compound  case  theory  remark  direct non-radiative multiphonon capture cross-section for electrons at 300 K, defect initially in charge state -1 [cm²]  direct non-radiative multiphonon capture cross-section for electrons at 150 K, defect initially in charge state -1 [cm²]  direct non-radiative multiphonon capture cross-section for electrons at 450 K, defect initially in charge state -1 [cm²]  electron capture coefficient C_n at 300 K by direct multiphonon capture, initial charge state -1 [cm³/s]  thermal activation energy of σ_n near 300 K, electron capture at q = -1 [eV]
monoclinic hafnia  Si_{Hf} center, net spin 1 μB at charge -1 and 0 μB at charge -2  HSE06 + one-dimensional multiphonon theory  such values missed their lab check badly, and real capture can be far faster  1.5e-16  3.6e-17  2.9e-16  1.4e-09  0.05